Computed values

* PrAcO₂Te (No. 59): DFT (r2SCAN) formation energy per atom -3.20 eV atom⁻¹
* Ba₂IrC₂ (No. 164): DFT-PBE cell volume per atom 23.9 Å3/atom